Calculations on an O atom (bonded to 2 Ga and 1 Zn; 3.02 Å from the defect) at interstitial H (charge -1; as H on metal; nearest metals Zn at 1.7 Å, In at 1.9 Å, Zn at 2.6 Å, Ga at 2.8 Å and Ga at 3.0 Å) in InGaZnO₄ quenched into the amorphous state at 270 K ps⁻¹ with LAK on r2SCAN geometries (remark: such values missed their lab check; a learned potential made the glass; usually not the lowest form at this charge) yield a quadrupole coupling C_Q of ¹⁷O of 4.79 MHz.